Relaxed structures from a DFT study of these cases:
- solid Zr(C5H9N2)4 (C5H9N2 has SMILES CC(=N)C=C(C)[NH-]); molecular crystal
- gaseous Zr(C5H9N2)4 (C5H9N2 has SMILES CC(=N)C=C(C)[NH-])

They can include metastable forms, forms that only their symmetry keeps from distorting, and reference structures, such as a clean host or a free molecule. Many lattices were held, and may come from another functional.

The crystal (Zr(C5H9N2)4), relaxed in rev-vdW-DF2 with the lattice free:
{"group": "P2_1/c", "cell": {"a": 20.753, "b": 8.21, "c": 29.318, "beta": 113.72}, "sites": [["C", "4e", 0.0505, 0.6272, 0.0674], ["C", "4e", 0.0564, 0.0523, 0.5579], ["C", "4e", 0.0641, 0.1625, 0.3061], ["C", "4e", 0.0707, 0.5104, 0.7907], ["C", "4e", 0.0863, 0.592, 0.5558], ["C", "4e", 0.0943, 0.7371, 0.0566], ["C", "4e", 0.0996, 0.0485, 0.8051], ["C", "4e", 0.1059, 0.2161, 0.7976], ["C", "4e", 0.1278, 0.013, 0.0351], ["C", "4e", 0.1327, 0.6889, 0.4287], ["C", "4e", 0.1344, 0.1582, 0.1797], ["C", "4e", 0.1437, 0.5714, 0.2908], ["C", "4e", 0.1513, 0.6338, 0.9417], ["C", "4e", 0.1615, 0.1692, 0.6919], ["C", "4e", 0.1702, 0.6309, 0.6836], ["C", "4e", 0.1807, 0.0903, 0.9322], ["C", "4e", 0.1845, 0.0369, 0.1849], ["C", "4e", 0.1877, 0.5807, 0.4342], ["C", "4e", 0.2315, 0.7475, 0.6983], ["C", "4e", 0.2468, 0.1911, 0.9464], ["C", "4e", 0.2599, 0.5372, 0.8214], ["C", "4e", 0.2613, 0.0589, 0.576], ["C", "4e", 0.3108, 0.723, 0.0832], ["C", "4e", 0.3158, 0.2375, 0.3399], ["C", "4e", 0.3238, 0.5551, 0.0913], ["C", "4e", 0.3251, 0.0677, 0.3382], ["C", "4e", 0.3373, 0.0181, 0.0983], ["C", "4e", 0.351, 0.5244, 0.3648], ["C", "4e", 0.3609, 0.2339, 0.7109], ["C", "4e", 0.3625, 0.6566, 0.6037], ["C", "4e", 0.3682, 0.6701, 0.9582], ["C", "4e", 0.3708, 0.1517, 0.8622], ["C", "4e", 0.3972, 0.5238, 0.7364], ["C", "4e", 0.404, 0.1425, 0.2492], ["C", "4e", 0.4071, 0.0962, 0.5006], ["C", "4e", 0.4086, 0.5747, 0.005], ["C", "4e", 0.425, 0.6786, 0.2475], ["C", "4e", 0.4374, 0.6493, 0.7675], ["C", "4e", 0.4487, 0.2011, 0.5384], ["C", "4e", 0.4499, 0.1213, 0.0252], ["H", "4e", 0.0047, 0.103, 0.5334], ["H", "4e", 0.0072, 0.5899, 0.1711], ["H", "4e", 0.0205, 0.5768, 0.7799], ["H", "4e", 0.0265, 0.077, 0.4126], ["H", "4e", 0.0348, 0.7374, 0.4155], ["H", "4e", 0.0398, 0.2309, 0.1685], ["H", "4e", 0.0401, 0.1033, 0.0644], ["H", "4e", 0.0571, 0.6359, 0.3239], ["H", "4e", 0.075, 0.1207, 0.5933], ["H", "4e", 0.0864, 0.5157, 0.7592], ["H", "4e", 0.0917, 0.0816, 0.0024], ["H", "4e", 0.093, 0.0762, 0.5401], ["H", "4e", 0.1069, 0.6864, 0.1737], ["H", "4e", 0.1101, 0.65, 0.2597], ["H", "4e", 0.1109, 0.5756, 0.8224], ["H", "4e", 0.1212, 0.0884, 0.6951], ["H", "4e", 0.1222, 0.5847, 0.9629], ["H", "4e", 0.1263, 0.2108, 0.4227], ["H", "4e", 0.1325, 0.6875, 0.0435], ["H", "4e", 0.1365, 0.5608, 0.9073], ["H", "4e", 0.1418, 0.246, 0.2808], ["H", "4e", 0.1596, 0.1014, 0.0637], ["H", "4e", 0.163, 0.5581, 0.523], ["H", "4e", 0.172, 0.6518, 0.3228], ["H", "4e", 0.1764, 0.1206, 0.6623], ["H", "4e", 0.1826, 0.5105, 0.2801], ["H", "4e", 0.208, 0.6168, 0.964], ["H", "4e", 0.2089, 0.1644, 0.727], ["H", "4e", 0.2137, 0.0023, 0.5483], ["H", "4e", 0.2215, 0.6425, 0.216], ["H", "4e", 0.2227, 0.5021, 0.7836], ["H", "4e", 0.2325, 0.5211, 0.8464], ["H", "4e", 0.2394, 0.0741, 0.1973], ["H", "4e", 0.2395, 0.7139, 0.1648], ["H", "4e", 0.2407, 0.6308, 0.4469], ["H", "4e", 0.2455, 0.2018, 0.4687], ["H", "4e", 0.2502, 0.0916, 0.6086], ["H", "4e", 0.252, 0.2363, 0.9125], ["H", "4e", 0.2563, 0.7369, 0.5642], ["H", "4e", 0.262, 0.2172, 0.8277], ["H", "4e", 0.2718, 0.1725, 0.5601], ["H", "4e", 0.2726, 0.6671, 0.8207], ["H", "4e", 0.2805, 0.69, 0.724], ["H", "4e", 0.291, 0.0316, 0.1074], ["H", "4e", 0.2943, 0.1202, 0.9679], ["H", "4e", 0.2997, 0.5364, 0.3673], ["H", "4e", 0.3143, 0.6221, 0.9391], ["H", "4e", 0.3212, 0.0584, 0.0593], ["H", "4e", 0.3238, 0.2081, 0.1766], ["H", "4e", 0.3304, 0.1585, 0.7263], ["H", "4e", 0.3473, 0.5888, 0.3306], ["H", "4e", 0.3606, 0.5575, 0.699], ["H", "4e", 0.3649, 0.6999, 0.4663], ["H", "4e", 0.3778, 0.1474, 0.4636], ["H", "4e", 0.3792, 0.1001, 0.1223], ["H", "4e", 0.3831, 0.6251, 0.8488], ["H", "4e", 0.3849, 0.6205, 0.2581], ["H", "4e", 0.3863, 0.1299, 0.6171], ["H", "4e", 0.3909, 0.5873, 0.3969], ["H", "4e", 0.3942, 0.6565, 0.9322], ["H", "4e", 0.3954, 0.1511, 0.7012], ["H", "4e", 0.4059, 0.6745, 0.2067], ["H", "4e", 0.4198, 0.0995, 0.9852], ["H", "4e", 0.4277, 0.0449, 0.0464], ["H", "4e", 0.4414, 0.7243, 0.5416], ["H", "4e", 0.446, 0.1784, 0.7946], ["H", "4e", 0.4584, 0.5853, 0.6435], ["H", "4e", 0.4697, 0.0944, 0.8979], ["H", "4e", 0.4735, 0.6051, 0.2633], ["H", "4e", 0.4832, 0.75, 0.8943], ["H", "4e", 0.4908, 0.2307, 0.6707], ["H", "4e", 0.4955, 0.5809, 0.4652], ["N", "4e", 0.0038, 0.6735, 0.0854], ["N", "4e", 0.0206, 0.1929, 0.3283], ["N", "4e", 0.0422, 0.5192, 0.5716], ["N", "4e", 0.0556, 0.511, 0.3234], ["N", "4e", 0.0658, 0.6435, 0.4129], ["N", "4e", 0.0661, 0.1286, 0.1653], ["N", "4e", 0.1058, 0.6892, 0.6707], ["N", "4e", 0.1195, 0.1656, 0.9189], ["N", "4e", 0.3876, 0.5009, 0.852], ["N", "4e", 0.388, 0.006, 0.6137], ["N", "4e", 0.4309, 0.6884, 0.627], ["N", "4e", 0.4387, 0.1916, 0.8803], ["N", "4e", 0.4454, 0.6522, 0.0469], ["N", "4e", 0.4475, 0.1969, 0.2934], ["N", "4e", 0.4832, 0.6245, 0.8142], ["N", "4e", 0.488, 0.1542, 0.585], ["Zr", "4e", 0.0052, 0.0907, 0.8735], ["Zr", "4e", 0.4991, 0.5851, 0.1292]]}

A free molecule (20 C, 36 H, 8 N and 1 Zr atoms), relaxed in rev-vdW-DF2:
65
pbc="F F F"
H 4.46 -1.408 -1.235
H -4.087 -2.215 -1.338
H 2.682 3.851 -1.171
H -3.055 -0.228 3.743
H 1.046 0.344 -2.631
H 1.341 -2.208 1.285
H -0.824 -2.499 1.101
H -1.146 0.315 -2.629
H -1.092 2.293 -1.368
H 2.286 0.796 1.509
H 0.897 -0.4 2.713
H -2.508 1.359 0.021
H 2.824 -0.301 -4.107
H 4.407 -0.392 -3.287
H 3.446 1.112 -3.22
H 3.6 -2.684 1.942
H 4.721 -2.814 0.557
H 3.282 -3.857 0.644
H -3.238 -3.131 1.786
H -2.347 -4.33 0.819
H -3.974 -3.806 0.306
H -3.372 0.471 -3.513
H -4.326 -1.021 -3.28
H -2.774 -1.079 -4.148
H 1.083 4.8 -2.512
H -0.444 4.828 -1.599
H -0.304 3.812 -3.052
H 3.847 2.583 1.86
H 4.337 3.384 0.342
H 4.536 1.619 0.532
H 0.076 -1.598 4.623
H -1.478 -0.964 5.235
H -0.064 0.108 5.104
H -4.324 2.048 1.428
H -4.77 0.815 2.639
H -4.744 0.4 0.902
C 3.416 -1.189 -1.009
C -3.109 -1.792 -1.107
C 2.028 3.051 -0.824
C -2.335 -0.071 2.94
C 2.682 -0.45 -1.956
C 2.841 -1.817 0.106
C -2.394 -2.343 -0.026
C -2.564 -0.87 -2.013
C 0.708 3.032 -1.301
C 2.498 2.222 0.212
C -0.985 -0.345 3.209
C -2.786 0.571 1.771
N 1.402 -0.151 -1.808
N 1.597 -1.587 0.51
N -1.187 -1.933 0.328
N -1.409 -0.247 -1.812
N -0.163 2.077 -0.993
N 1.782 1.24 0.735
N -0.026 -0.244 2.296
N -1.997 0.844 0.745
C 3.388 0.01 -3.212
C 3.664 -2.844 0.853
C -3.032 -3.469 0.757
C -3.309 -0.61 -3.305
C 0.243 4.181 -2.169
C 3.883 2.477 0.763
C -0.599 -0.727 4.621
C -4.239 0.981 1.692
Zr 0 0 0
